DFT results

r2SCAN+rVV10 gives monoclinic ZnWO$_4$(010)/tetragonal CuGaSe$_2$(101) a work of separation of 0.482 J/m2, a shortest interatomic distance across the interface of 1.97 Å and an interface dipole Δ of 0.0295 eV.
r2SCAN+rVV10 gives R32 Ni3S2(10-11) on Im-3m W(110) a work of separation of 3.30 J/m2, a shortest interatomic distance across the interface of 2.34 Å and a contact potential of -0.244 eV.